Crystal & Space group & System & Theory & Result & observed \\
\hline
tetragonal Hf$_3$NbO$_8$ & I$\bar{4}$2m, no. 121 & -0.5% uniaxial strain along [001] & MACE-MPA-0 (machine-learned potential) & V/N 11.2 Å^3/atom & - \\
rock-salt RbI & Fm-3m & - & GW (G₀W₀@PBE) & calculated minimum direct energy gap 6.086 eV & band gap 6.0 eV (rocksalt, 80 K, direct, Γ15(3/2)-Γ1 interband threshold, optical absorption) \\
trigonal ordered MoS$_{0.5}$Se$_{1.5}$ & P3m1, no. 156 & - & PBE+D3(BJ) & V/N 19.1 Å^3/atom & - \\
tetragonal Sr$_2$HfSnO$_6$ & I4/m, no. 87 & - & DFT (PBE) & average electron effective mass 0.38 m_0 & - \\